## Mg2LaZn3 [P6/mmm, #191], nickel-on-zinc substitution (Ni_Zn), 1 out of 18
r²SCAN results
remark: doubtful
energy of substitution: 0.42 eV

## Hf5Ge3 [P63/mcm], W substituting for Hf (8-fold site), 1 in 20
HSE06 results
energy of substitution: 1.04 eV

## TiNi2Si3 [I4/mmm, #139], zinc-on-nickel substitution (Zn_Ni) (5-fold site), 1 out of 16
HSE06 results
energy of substitution: 3.05 eV

## fluorite-type AuIn2, mercury-on-gold substitution (Hg_Au), 1 out of 8
LDA results
energy of substitution: 0.71 eV

## Ni3Cu [C2/m, #12], zinc-on-copper substitution (Zn_Cu), 1 out of 9
MACE-MPA-0 (machine-learned potential) results
energy of substitution: -0.48 eV

## MgCu2GeTe4 [I-42m, #121], palladium-on-copper substitution (Pd_Cu), 1 out of 8
HSE06 results
remark: doubtful: it includes the strain energy of another functional's geometry
energy of substitution: 0.51 eV

## Ba3PtAs4 [C2/m, #12], palladium-on-platinum substitution (Pd_Pt), 1 out of 5
r²SCAN results
energy of substitution: 0.17 eV

## SnSi6C2Ge5 [P1, #1], phosphorus-on-germanium substitution (P_Ge) (site 1 of 5), 1 out of 10
MACE-MPA-0 (machine-learned potential) results
remark: doubtful: it relaxed to a cell whose proportions differ from the given one's by over 8%
energy of substitution: -0.44 eV

## GaAl4As3Sb2 [I-4m2, #119], germanium-on-aluminum substitution (Ge_Al) (site 1 of 2), 1 out of 20
MS0 results
remark: doubtful: it includes the strain energy of another functional's geometry
energy of substitution: 1.69 eV

## Au2BrI [Cmme, #67], cobalt-on-gold substitution (Co_Au) (6-fold site), 1 out of 16
OFR2 results
remark: doubtful: it includes the strain energy of another functional's geometry
energy of substitution: 0.90 eV

## Ga8TeSe3S4 [Pm, #6], bromine-on-sulfur substitution (Br_S) (site 1 of 4), 1 out of 8
PET-OMat-S+D3(BJ) (machine-learned potential) results
energy of substitution: 0.61 eV

## CaCuAs [P31m, #157], cobalt-on-copper substitution (Co_Cu), 1 out of 9
PBEsol results
energy of substitution: 0.83 eV

## ZnS [P3m1], Si substituting for S (site 6 of 8), 1 in 24
r²SCAN results
energy of substitution: 4.94 eV

## Sc10Ga3As3 [P-62m, #189], germanium-on-gallium substitution (Ge_Ga), 1 out of 6
r²SCAN results
energy of substitution: -0.81 eV

## Y6BiP2Te3 [P-1, #2], scandium-on-yttrium substitution (Sc_Y) (next to 1 Bi, 2 P and 3 Te), 1 out of 18
PBEsol results
energy of substitution: 0.57 eV

## Ti4RuAlN2 [P-6m2, #187], antimony-on-ruthenium substitution (Sb_Ru), 1 out of 4
r²SCAN+SOC results
remark: doubtful: it includes the strain energy of another functional's geometry
energy of substitution: -0.27 eV